| Formula | Space group | System | Functional | Result |
|---|---|---|---|---|
| hexagonal GaV2C (10-10) surface | P6_3/mmc | film 12.6 angstroms in thickness | r²SCAN | mean NN distance 2.153 Å; height difference between the highest and lowest nuclei in the film 11.66 Å; minimum atomic pair distance r_min 1.942 Å |
| trigonal MoTaN2 (11-20) surface | P-3m1 | film 8.6 angstroms in thickness | GGA-PBEsol | mean NN distance 2.100 Å; height difference between the highest and lowest nuclei in the film 6.939 Å; minimum atomic pair distance r_min 2.027 Å |
| monoclinic Pd3Pt4Fe2 (100) surface | C2/m | film 8.2 angstroms in thickness | GGA-PBEsol | mean NN distance 2.593 Å; height difference between the highest and lowest nuclei in the film 6.811 Å; minimum atomic pair distance r_min 2.511 Å |
| monoclinic Sn3Co2Y3 (010) surface | C2/m | film 6.5 angstroms in thickness | r²SCAN | mean NN distance 2.661 Å; height difference between the highest and lowest nuclei in the film 4.476 Å; minimum atomic pair distance r_min 2.421 Å |
| tetragonal HgBeS2 (110) surface | I-42d | film 3.8 angstroms in thickness | HSE | mean NN distance 2.122 Å; height difference between the highest and lowest nuclei in the film 2.722 Å; minimum atomic pair distance r_min 2.006 Å |
| orthorhombic In2Au3Sb (010) surface | Cmcm | film 3.7 angstroms in thickness | r²SCAN | mean NN distance 2.715 Å; height difference between the highest and lowest nuclei in the film 2.183 Å; minimum atomic pair distance r_min 2.708 Å |
| orthorhombic Al5Ni2La (010) surface | Immm | film 17.5 angstroms in thickness | r²SCAN | mean NN distance 2.466 Å; height difference between the highest and lowest nuclei in the film 16.51 Å; minimum atomic pair distance r_min 2.267 Å |
| cubic Cr2WV (110) surface | Fm-3m | film 8.3 angstroms in thickness | r²SCAN | mean NN distance 2.494 Å; height difference between the highest and lowest nuclei in the film 6.186 Å; minimum atomic pair distance r_min 2.479 Å |
| hexagonal Hf3O (11-20) surface | P6_322 | film 11.0 angstroms in thickness | r²SCAN | mean NN distance 2.217 Å; height difference between the highest and lowest nuclei in the film 9.787 Å; minimum atomic pair distance r_min 2.108 Å |
| rhombohedral AgGaTe2 (silver gallium ditelluride) | R3m | (11-20) face, film 11.1 angstroms in thickness | r²SCAN | mean NN distance 2.617 Å; height difference between the highest and lowest nuclei in the film 10.23 Å; minimum atomic pair distance r_min 2.508 Å |
| β-tellurium(I) iodide | C2/m | 2D sheet, 1L | r2SCAN+D3(BJ) | mean NN distance 2.902 Å; distance between the outermost atomic planes 5.994 Å; a-axis length 4.202 Å; b-axis lattice constant 18.83 Å |
| ZrCoGe | P4/nmm | (100) surface, 9.5 Å film | r²SCAN | mean NN distance 2.444 Å; height difference between the highest and lowest nuclei in the film 7.975 Å; minimum atomic pair distance r_min 2.310 Å |
| orthorhombic Ti2BN (001) surface | Cmcm | film 4.5 angstroms in thickness | r²SCAN | mean NN distance 1.935 Å; height difference between the highest and lowest nuclei in the film 3.177 Å; minimum atomic pair distance r_min 1.745 Å |
| tetragonal Sc4AsS3 (100) surface | I4/mmm | film 7.8 angstroms in thickness | r²SCAN | mean NN distance 2.553 Å; height difference between the highest and lowest nuclei in the film 5.782 Å; minimum atomic pair distance r_min 2.455 Å |
| HfTe4 | P4/mcc | (110) surface, 9.2 Å film | r²SCAN | mean NN distance 2.807 Å; height difference between the highest and lowest nuclei in the film 8.736 Å; minimum atomic pair distance r_min 2.740 Å |
| Zr2CSi | Pmn21 | (100) surface, 9.6 Å film | GGA-PBEsol | mean NN distance 2.207 Å; height difference between the highest and lowest nuclei in the film 8.040 Å; minimum atomic pair distance r_min 1.964 Å |
| rhombohedral AlZnBa2 (11-20) surface | R3m | film 6.7 angstroms in thickness | r²SCAN | mean NN distance 2.969 Å; height difference between the highest and lowest nuclei in the film 4.887 Å; minimum atomic pair distance r_min 2.495 Å |
| hexagonal Hf6Si2P (10-10) surface | P-62m | film 18.6 angstroms in thickness | r²SCAN | mean NN distance 2.701 Å; height difference between the highest and lowest nuclei in the film 17.13 Å; minimum atomic pair distance r_min 2.600 Å |
| UCoSn | P-62m | (10-10) surface, 12.0 Å film | GGA-PBEsol | mean NN distance 2.625 Å; height difference between the highest and lowest nuclei in the film 10.40 Å; minimum atomic pair distance r_min 2.550 Å |
| NiTi | P21/m | (100) surface, 5.6 Å film | GGA-PBEsol | mean NN distance 2.436 Å; height difference between the highest and lowest nuclei in the film 4.442 Å; minimum atomic pair distance r_min 2.426 Å |
| rhombohedral Ga3Ni4Mg (10-10) surface | R-3m | film 5.9 angstroms in thickness | r²SCAN | mean NN distance 2.396 Å; height difference between the highest and lowest nuclei in the film 5.378 Å; minimum atomic pair distance r_min 2.250 Å |
| trigonal NiLaO6I (11-20) surface | P312 | film 10.4 angstroms in thickness | HSE | mean NN distance 1.891 Å; height difference between the highest and lowest nuclei in the film 9.310 Å; minimum atomic pair distance r_min 1.789 Å |
| Li2BrI | I-42d | (110) surface, 6.4 Å film | HSE | mean NN distance 2.508 Å; height difference between the highest and lowest nuclei in the film 4.768 Å; minimum atomic pair distance r_min 2.418 Å |
| monoclinic Zn2SiF8 (010) surface | C2/m | film 9.7 angstroms in thickness | HSE | mean NN distance 1.779 Å; height difference between the highest and lowest nuclei in the film 8.773 Å; minimum atomic pair distance r_min 1.612 Å |
| monoclinic Zr3C2O (010) surface | C2/m | film 9.8 angstroms in thickness | r²SCAN | mean NN distance 2.237 Å; height difference between the highest and lowest nuclei in the film 8.214 Å; minimum atomic pair distance r_min 2.193 Å |
| monoclinic Ni8PtCo2 (100) surface | C2/m | film 12.3 angstroms in thickness | GGA-PBEsol | mean NN distance 2.396 Å; height difference between the highest and lowest nuclei in the film 11.40 Å; minimum atomic pair distance r_min 2.314 Å |
| LaRhNP | P4/nmm | (100) surface, 3.9 Å film | r²SCAN | mean NN distance 2.017 Å; height difference between the highest and lowest nuclei in the film 2.076 Å; minimum atomic pair distance r_min 1.734 Å |
| rhombohedral AlPdSr2 (11-20) surface | R3m | film 17.4 angstroms in thickness | r²SCAN | mean NN distance 2.860 Å; height difference between the highest and lowest nuclei in the film 15.37 Å; minimum atomic pair distance r_min 2.412 Å |
| orthorhombic PdCrAs (010) surface | Pnma | film 5.7 angstroms in thickness | r²SCAN | mean NN distance 2.504 Å; height difference between the highest and lowest nuclei in the film 4.100 Å; minimum atomic pair distance r_min 2.443 Å |
| L10 PtV (101) surface | - | film 19.8 angstroms in thickness | r²SCAN | mean NN distance 2.652 Å; height difference between the highest and lowest nuclei in the film 17.62 Å; minimum atomic pair distance r_min 2.608 Å |
| tetragonal Bi2RhCa (100) surface | P4/nmm | film 6.8 angstroms in thickness | r²SCAN | mean NN distance 2.892 Å; height difference between the highest and lowest nuclei in the film 4.851 Å; minimum atomic pair distance r_min 2.641 Å |
| rhombohedral Ti4C3Bi (11-20) surface | R-3m | film 6.3 angstroms in thickness | r²SCAN | mean NN distance 2.138 Å; height difference between the highest and lowest nuclei in the film 5.708 Å; minimum atomic pair distance r_min 1.946 Å |